{"formula": "TiNbMo", "sg": "Fmm2", "xc": "DFT (r2SCAN)", "E_f [eV atom⁻¹]": 0.0}
{"formula": "monoclinic Ca2GaO6Ta", "sg": "P21/m, no. 11", "xc": "DFT (r2SCAN)", "E_f [eV atom⁻¹]": -3.0}
{"formula": "Ba3P2", "sg": "I-42d", "xc": "r2SCAN+rVV10", "E_f [eV atom⁻¹]": -1.3, "expt.": "Ba3P2 (phase not stated): formation enthalpy = -118 kcal/mol (298 K)"}
{"formula": "NASICON-type Hf2Na4O12Si3", "xc": "DFT (r2SCAN)", "E_f [eV atom⁻¹]": -3.0}
{"formula": "monoclinic Hf4InN", "sg": "P2/m, no. 10", "xc": "DFT-PBEsol", "E_f [eV atom⁻¹]": -0.7}
{"formula": "langasite-type calcium niobium gallium silicate", "xc": "r2SCAN+rVV10", "E_f [eV atom⁻¹]": -2.9}
{"formula": "orthorhombic B8O23Sb8Sr24Te", "sg": "Amm2, no. 38", "xc": "r2SCANh", "E_f [eV atom⁻¹]": -2.5}
{"formula": "orthorhombic ordered Mg0.25Zn0.75S", "sg": "Pmn21, no. 31", "xc": "DFT (r2SCAN)", "E_f [eV atom⁻¹]": -1.1}
{"formula": "monoclinic Eu3NbO6", "sg": "P21/c, no. 14", "xc": "DFT (r2SCAN)", "E_f [eV atom⁻¹]": -3.2}
{"formula": "cubic AuBi2", "sg": "Pa-3, no. 205", "xc": "r2SCANh", "E_f [eV atom⁻¹]": 0.0}
{"formula": "monoclinic Cu2Te3", "sg": "C2/m, no. 12", "xc": "r2SCAN+rVV10", "E_f [eV atom⁻¹]": 0.0}
{"formula": "monoclinic IrO5V", "sg": "C2/c, no. 15", "xc": "r2SCANh", "E_f [eV atom⁻¹]": -1.6}
{"formula": "tetragonal Al8Cu4Tb", "sg": "I4/mmm, no. 139", "xc": "DFT (r2SCAN)", "E_f [eV atom⁻¹]": -0.3}
{"formula": "orthorhombic N4Sr3W", "sg": "Pmn21, no. 31", "xc": "DFT (r2SCAN)", "E_f [eV atom⁻¹]": -1.1}
{"formula": "Y2CuAl8", "sg": "P4/mmm", "xc": "DFT (r2SCAN)", "E_f [eV atom⁻¹]": -0.3}
{"formula": "monoclinic Mn4O15Sr7", "sg": "P21/c, no. 14", "xc": "r2SCAN+U+rVV10", "E_f [eV atom⁻¹]": -2.7}